Simulation summary

r2SCAN+rVV10 predicts that Rb3InP2 in P-1 has a stiffness matrix element C24 of -1.8 GPa, a stiffness matrix element C25 of 0.7 GPa, a stiffness matrix element C26 of 1.6 GPa, a stiffness matrix element C34 of 2.1 GPa, a stiffness matrix element C35 of 0.8 GPa and a stiffness matrix element C36 of -0.2 GPa.
r2SCAN+rVV10 gives Pd₂Ba₃Sb₃ in Cmcm, orthorhombic a lightness (L*) of 70, an a* value of -2, a CIE 1976 b* coordinate of 5 and a C* (CIELAB color) of 6.
DFT (r2SCAN) gives Ti6PdN in P-1 a ratio of absorption cross-section to particle volume for a small sphere suspended in water at wavelengths of 400 to 700 nm of 14 μm²/μm³ and a ratio of absorption cross-section to particle volume for a small sphere suspended in water at wavelengths of 700 to 1350 nm of 4.3 μm²/μm³.
DFT (r2SCAN) gives Al₃Ta₄Ti₂C₃ in C2/c, monoclinic a Ti–C nearest-neighbor distance of 2.13 angstrom, a Ta–C nearest-neighbor distance of 2.15 angstrom and a Ti–Al nearest-neighbor distance of 2.85 angstrom.